Simulation summary

formula, case, theory, remark, "fracture-surface segregation energy of an antisite atom in CoSi₂, from a bulk substitutional site to the CoSi₂ fracture surface, negative if bound [eV]"
atom of cobalt in place of silicon at the coincidence boundary between the Si-terminated (111) face of CoSi₂ and (0001)-oriented β-Si₃N₄, "Γ = 1/0.49 nm⁻² (antisite atoms), 4:1 surface-cell registry, azimuthal rotation 0°, Si₃N₄ strained -1.2% and -1.2%", DFT-r2SCAN, "not checked against measurements; an idealized interface, with no sites tried inside the Si3N4; the fracture surfaces are metastable", -0.86